Calculated properties

According to PBE, SrCdOTe in Cmcm (on the lattice of SrZnOTe) has a mean NN distance of 2.459 angstrom and a ⟨dNN⟩ (Cd site, 2-fold coordination) of 2.179 angstrom.

At the PBE level, MoFeB in Fmmm, no. 69 shows a distance from iron to the furthest atom in its first coordination sphere of 2.929 angstrom.

At the revTPSS level, TeMoO₆ in Amm2, no. 38 (remark: doubtful: it includes the strain energy of another functional's geometry) shows a ΔHf of -1.14 eV/atom.

At the PBEsol level, WAl₃N₂ in Imm2, no. 44 shows a theoretical electronic band gap of 0.00 eV.

According to GFN1-xTB (tight binding), a two-dimensional structure of MoS₂ (remark: without LO-TO splitting) has a top zone-centre optical mode of 410 cm^-1.

At the r2SCAN+rVV10 level, GaAlNP in P3m1, no. 156 (-3% equibiaxial strain in (101̄0), other strain components zero) shows a strain energy per atom of 27.49 meV/atom and a direction-averaged in-plane stress σip (positive for tension) of -10.19 GPa.

At the PBE level, Tm₂Co₃Si₅ in Ibam, no. 72 shows an a-axis length of 9.456 angstrom, a unit-cell parameter b of 11.26 angstrom and a c of 5.472 angstrom.

According to PBEsol, Au₂CuSn₃ in P3̄m1, no. 164 ([0001] axis strained uniaxially by +0.75%) has a mean lateral strain ε_lat of -0.229 %.

At the GFN1-xTB (tight binding) level, GeSi3 in P3m1 (+2.4% biaxial strain in the (0001) plane) shows a strain energy per atom of 13.35 meV/atom and a direction-averaged in-plane stress σip (positive for tension) of 3.738 GPa.

According to PBEsol, TiTaAl₂ in Cmmm, no. 65 has an average DOS within approximately ±0.2 eV of the Fermi level of 0.617 states/eV per atom, an average electron speed at the Fermi level of 4.396 10⁵ m/s, an isotropically averaged Drude plasma energy of 5.224 eV and a direction-averaged resistivity scaling figure of merit (ρ0λ) of 9.684 10⁻¹⁶ Ω m².

At the PET-OMAD-S (machine-learned potential) level, Ti₂W₅ in Fmmm, no. 69 (remark: without LO-TO splitting) shows a top zone-centre optical mode of 243 cm^-1.

At the PBEsol level, InCuH2O2 in C2 shows an average DOS within approximately ±0.2 eV of the Fermi level of 0.038 states/eV per atom.

According to PBE, AuTe₂I in Pmma, no. 51 (biaxially strained by -2.4% in the (001) plane) has a strain energy per atom of 6.849 meV/atom and a direction-averaged in-plane stress σip (positive for tension) of -1.396 GPa.

According to PET-MAD-S 1.6 (machine-learned potential), Cu6SnMoS8 in Pm (-1% biaxial strain in the (001) plane) has a strain energy per atom of 1.355 meV/atom and a direction-averaged in-plane stress σip (positive for tension) of -1.159 GPa.

At the PBE level, GaAl₂Sb₃ in P3m1, no. 156 shows a lowest q = 0 optical phonon frequency ν_opt (minus sign if imaginary) of 42.87 cm^-1.

According to HSE06, a two-dimensional structure of VS₂ (isotropic in-plane strain of +2%) has a theoretical electronic band gap of 0.67 eV.

At the GW (G0W0 from PBE) level, InGaPAs in Pm, no. 6 (+3% equibiaxial strain in (100), other strain components zero) (remark: doubtful: the step to a band edge, which was taken from another method's bands, may not hold here) shows a theoretical electronic band gap of 0.00 eV.

According to HSE06, Al₂NP in P4̄m2, no. 115 (in the unit cell of Ga₂NP) has a theoretical electronic band gap of 0.00 eV.

At the SevenNet-l3i5 (machine-learned potential) level, CoH₃ in R3̄c, no. 167 shows a ΔHf of 0.30 eV/atom.

At the HSE06@PBE level, cinnabar-type HgSe shows a theoretical electronic band gap of 1.02 eV. In the lab, HgSe (F-43m) shows a band gap of 0.0 eV (zero-gap material).

At the CHGNet 0.3.0 (machine-learned potential) level, TaW2 in Fmmm shows a shear modulus (VRH average) of 44.26 GPa, a Hill-averaged Young's modulus of 126.2 GPa, a νH of 0.425, a polycrystalline P-wave velocity of 4.337 km/s, a transverse elastic wave velocity in the polycrystal of 1.564 km/s and a ΘD (elastic) of 206.6 K.

According to r2SCAN, monoclinic TiO (remark: doubtful: it includes the strain energy of another functional's geometry) has a ΔHf of -2.75 eV/atom. Experimentally, it has a formation enthalpy of -542.7 kJ/mol (monoclinic, 298 K).

At the PET-MAD-S 1.6 (machine-learned potential) level, ordered Ga₀.₂₅Al₀.₇₅N in Cm, no. 8 (Cm configuration, 46% heteroatomic pairs) shows a total energy with respect to the Pm-ordered phase of -0.875 meV/atom.

According to LDA, ordered AlP₀.₂₅As₀.₇₅ in Amm2, no. 38 has a V/N of 21.7 Å3/atom.